With r2SCAN+rVV10, we obtain for substitutional As on the Cr site in C15 TiCr2 (1 in 16) a substitution energy E_sub of -1.60 eV.
Calculations on the neutral Ti vacancy (site 2 of 3) in H2Ti6O13 (#12) (42-atom cell) with r2SCAN yield an average outward displacement of the defect's nearest neighbors of 0.298 Å and a maximum change in position of a host atom of 0.610 Å.
With PBEsol, we obtain for a neutral Ti-on-Ta antisite (site 1 of 2) in TiTa2NbC3 (R3m) (28-atom cell) a near-Fermi-level density of states (DOS, window half-width ≈ 0.4 eV) of 0.515 states/eV per atom.
Calculations on a (10-10)-oriented slab of RuCoCu (about 9 Å thick) with PBEsol yield a length of lattice vector a of 2.575 Å, a lattice parameter b of 12.42 Å, a mean nearest-neighbour distance of 2.443 Å and a thickness excluding van der Waals radii of 7.882 Å.
Calculations on substitutional Sn on the Pb site in PbBiO2F (#11) (1 in 6) with PBEsol yield a length of lattice vector a of 6.557 Å, a lattice parameter b of 3.824 Å, a unit-cell edge length c of 7.698 Å, an average nearest-neighbor distance at the 4-coordinate dopant site of 2.223 Å and a ΔV_atom/V_atom of -0.395 %.
Calculations on CaCu2O2 (I41/amd) with AM05 yield a calculated E_gap of 1.49 eV.
Calculations on Y substituting for Zr in Zr2Si (I4/mcm) (25% Y) with MS-PBEl yield a near-Fermi-level density of states (DOS, window half-width ≈ 0.4 eV) of 0.891 states/eV per atom.
Calculations on substitutional Ta on the W site (next to 6 Mo and 2 W) in W2Mo (#12) (1 in 16) with LDA yield a near-Fermi-level density of states (DOS, window half-width ≈ 0.4 eV) of 0.515 states/eV per atom.
Calculations on Rh3CuZn2 (#65) with r2SCAN+SOC (remark: doubtful: it includes the strain energy of another functional's geometry) yield a ΔE_f of -0.22 eV atom⁻¹.
With r2SCAN, we obtain for Y2PdAs2 (#186) a length of lattice vector a of 4.255 Å and a unit-cell edge length c of 14.05 Å.
With PET-OMAD-S (machine-learned potential), we obtain for the neutral Al vacancy in Zr3Co2PdAl3 (#157) (27-atom cell, from the pure elements) a formation energy E_f of 2.29 eV.
With PET-MAD-S 1.6 (machine-learned potential), we obtain for the NbRh4Al5 (110) surface (#123) (8.3 Å film) an E_surf of 2.02 J/m2.
With PBEsol, we obtain for the (001) surface of HfPtPd2 (Cmcm) (9.2 Å film) an E_surf of 1.86 J/m2.
With HSE06, we obtain for a neutral Pb vacancy (site 2 of 2) in Cs3RbCd2Pb2 (Pm) (32-atom cell) a calculated largest spacing between adjacent energy levels near the Fermi level of 0.367 eV.
With PBEsol, we obtain for Li substituting for Ti (6-fold site) in Ti3C2Si (P63/mmc) (16.7% Li) a near-Fermi-level density of states (DOS, window half-width ≈ 0.4 eV) of 0.334 states/eV per atom.
With PBEsol, we obtain for Ga6PAs5 (#5) a compression modulus of 72 GPa.
Calculations on the neutral C vacancy (site 2 of 2) in Zr8C3N4 (#12) (30-atom cell) with r2SCAN+SOC yield a near-Fermi-level density of states (DOS, window half-width ≈ 0.4 eV) of 0.293 states/eV per atom.
Calculations on the (010) surface of Zr3Ti2TaN6 (C2/m) (9.4 Å film) with HISS yield a calculated E_gap of 0.00 eV.
With PBEsol, we obtain for the Zr2CrZn (110) surface (#123) (11.5 Å film) a total magnetic moment per atom of 0.26 μB/atom.
Calculations on substitutional In on the Mg site (next to 2 Ga, 8 Mg and 2 Zn) in Mg6ZnGa (#69) (1 in 24) with r2SCAN yield a substitution energy E_sub of -0.09 eV.
Calculations on B substituting for Ga (site 4 of 4) in Ga4Al3N7 (Cm) (1 in 8) with GW (G0W0 from r2SCAN) yield a calculated largest spacing between adjacent energy levels near the Fermi level of 4.490 eV and a calculated E_gap (HOMO-LUMO) of 4.490 eV.
With PBEsol, we obtain for neutral In on the Ga site (site 1 of 2) in InGa4AlN6 (#146) (24-atom cell) a calculated largest spacing between adjacent energy levels near the Fermi level of 1.607 eV and a calculated E_gap (HOMO-LUMO) of 1.607 eV.
Calculations on Cu7BiO12 (Im-3) with r2SCAN yield a near-Fermi-level density of states (DOS, window half-width ≈ 0.4 eV) of 0.373 states/eV per atom.
Calculations on Cu2TeCl6 (#148) with LDA (remark: doubtful: it includes the strain energy of another functional's geometry) yield a ΔE_f of -0.67 eV atom⁻¹.